DFT results

formula	case	method	min. d(H–Re), adsorbate H to surface Re [Å]
atomic H adsorbed on bare Re(0001)	coverage 0.95 per nm²	vdW-DF2	1.98